Calculated properties

Calculations on Ti$_{6}$CSe$_{2}$ (C2/m, #12) with rMS-RPBEl yield a DOS within ~0.2 eV of E$_{F}$ of 0.682 states/eV per atom.
With HSE06+D3, we obtain for Mo2W2S7Te (P3m1) (+1.6% uniaxial strain along [11-20]) an electron effective mass of 0.38 m_0.